PBE0 run on dreyerite (BiVO4) finished: theoretical band gap Eg = 4.42 eV
vdW-DF3-opt1 run on trigonal Hf2TiTe6 in P-3m1 finished: theoretical band gap Eg = 0.00 eV
MS2 run on Ca3AsClBr2 in P4/mmm finished: theoretical band gap Eg = 2.09 eV
rSCAN run on wurtzite MgTe in P63mc, (0001) in-plane biaxial strain of -0.75% finished: theoretical band gap Eg = 3.11 eV; vs measured: unstrained MgTe (β, wurtzite, P63mc): band gap 3.49 eV (direct)
DD-r2SCANH run on tetragonal RbMgAgTe2 in I-4m2, +1% [001] uniaxial strain finished: theoretical band gap Eg = 2.95 eV
r2SCAN+D3(BJ) run on hexagonal Rb2AgAuSe2 in P-6m2 finished: theoretical band gap Eg = 0.00 eV
HSE06 run on tetragonal RuPdNi2Ge2 in P4mm finished: theoretical band gap Eg = 0.00 eV
RS-DDH run on orthorhombic Zn6SeSTe4 in I222, (010) in-plane biaxial strain of -1.6% finished: theoretical band gap Eg = 0.98 eV
HSE06 run on LuCr2Si2 in I4/mmm finished: theoretical band gap Eg = 0.00 eV
WC run on orthorhombic MoCu in Pmmn, using the TaCu cell parameters finished: theoretical band gap Eg = 0.00 eV
HSE06 run on orthorhombic CrNi5 in Cmmm, using the WNi5 cell parameters (remark: doubtful: the cell isn't fully relaxed) finished: theoretical band gap Eg = 0.00 eV
HISS run on Mn2Fe4Al3In3 in I4/mmm finished: theoretical band gap Eg = 0.00 eV